Calculated properties

| formula | symmetry | case | method | remark | result |
|---|---|---|---|---|---|
| monoclinic HfVSi2O7 | C2, #5 | 4.5 GPa | HISS | - | largest on-site spin moment 2.438 Bohr magnetons |
| monoclinic SrTiF5 | C2/c, #15 | 3 GPa | DFT (r2SCAN) | - | largest on-site spin moment 0.751 Bohr magnetons |
| Mn2VO4 | C2/m | - | PBEsol+SOC | not the ground state | largest on-site spin moment 4.184 Bohr magnetons; largest orbital moment magnitude on any atom 0.037 Bohr magnetons |
| rhombohedral CaLa2VO6 | R-3, #148 | - | DFT (r2SCAN) | - | largest on-site spin moment 0.827 Bohr magnetons |
| rhombohedral BaVO2 | R-3m, #166 | - | HSEsol | not the ground state | largest on-site spin moment 2.344 Bohr magnetons |
| CdNiC2O6 | R-3 | -1% biaxial strain in the (0001) plane | r2SCAN+rVV10 | - | largest on-site spin moment 1.707 Bohr magnetons; strain energy per atom 1.555 meV per atom; average of the two in-plane principal stresses (tension taken as positive) -2.495 GPa |
| CrS2 | Pa-3 | - | HISS | - | largest on-site spin moment 2.926 Bohr magnetons |
| trigonal CaMgVI6 | P312, #149 | -1% isotropic strain within the (0001) plane | r2SCANh | - | largest on-site spin moment 2.672 Bohr magnetons |
| tetragonal Cs2MoCl5 | P4/mmm, #123 | - | vdW-DF2 | not the ground state | largest on-site spin moment 2.437 Bohr magnetons |
| monoclinic CuBi2F8 | C2/m, #12 | - | PBEsol+SOC | - | largest on-site spin moment 0.711 Bohr magnetons; largest orbital moment magnitude on any atom 0.149 Bohr magnetons |
| monoclinic VSeBr | P21/m, #11 | 4 GPa | HISS | - | largest on-site spin moment 2.083 Bohr magnetons |
| cubic SrPbFeTaO6 | F-43m, #216 | - | hybrid DFT (HSE06) | not the ground state | largest on-site spin moment 4.199 Bohr magnetons |
| rhombohedral CsFeF6 | R-3m, #166 | lattice parameters set to FrFeF6 values | B3LYP | - | largest on-site spin moment 2.543 Bohr magnetons |
| rhombohedral CaLa2CrO6 | R-3, #148 | - | DFT (r2SCAN) | - | largest on-site spin moment 1.827 Bohr magnetons |
| Rb2VI3F | Immm | on the lattice of K2VI3F | hybrid DFT (HSE06) | - | largest on-site spin moment 2.431 Bohr magnetons |
| tetragonal La2FeAlO6 | I4/m, #87 | +3% isotropic strain within the (001) plane | HISS | not the ground state | largest on-site spin moment 4.188 Bohr magnetons; strain energy per atom 20.46 meV per atom; average of the two in-plane principal stresses (tension taken as positive) 9.070 GPa |